Crystal & Symmetry & System & Functional & Calculated VBM–CBM gap [eV] \\
\hline
orthorhombic Ba$_2$CdP$_2$(100) slab & Cmc2$_1$ & 8.9 Å film & HSE06 & 1.17 \\